When Ru3W4Ta [P4/mmm] is calculated with WC, the calculated band gap is 0.00 eV.